Simulation summary

formula  space group  system  theory  remark  surface energy [J/m²]  expt.
YAlSi2  P-3m1  (10-11) surface, 16.9 Å film  MS1  doubtful: it includes the strain energy of another functional's geometry  1.34  -
Ca2Pd6As3  P-62m  (10-10) surface, 6.3 Å film  HSE06 hybrid DFT  doubtful: it includes the strain energy of another functional's geometry  0.98  -
Mn2GeO4  Pbam  (010) surface, 9.3 Å film  rigid-ion Morse (force field)  not the ground state  1.61  -
Zr3Te  P4/mmm  (110) surface, 10.5 Å film  HISS  doubtful: it includes the strain energy of another functional's geometry  1.48  -
TaRh2  Pnma  (001) surface, 12.3 Å film  HSE06 hybrid DFT  doubtful: it includes the strain energy of another functional's geometry  2.47  -
anatase-type ZrO2  I41/amd  (110) surface, 7.1 Å film  DFT (PBEsol)  -  1.69  ZrO2 (monoclinic, P21/c): mean surface energy = 2.9 J/m² (surface enthalpy, hydrated surface, averaged over facets, calorimetry on nanoparticles)
hexagonal CoNiGe  P-62m, hexagonal  (10-10) slab, 11.4 Å film  r2SCAN meta-GGA  -  1.40  -
MoRu4Al3  I4/mmm  (100) surface, 10.6 Å film  MACE-MPA-0 (machine-learned potential)  -  2.41  -
fluorite protactinium dioxide  -  (311) slab, 8.1 Å film  optB86b-vdW  doubtful: it includes the strain energy of another functional's geometry  2.09  -
orthorhombic ZrSbSe  Immm, orthorhombic  (100) slab, 7.5 Å film  DFT (PBEsol)  -  1.20  -
tetragonal BaCaPb  P4/nmm, tetragonal  (101) slab, 13.3 Å film  SevenNet-0 (machine-learned potential)  -  0.51  -
triclinic In2Al2AsSb3  P1, triclinic  (010) slab, 4.4 Å film  HSE06 hybrid DFT  -  0.42  -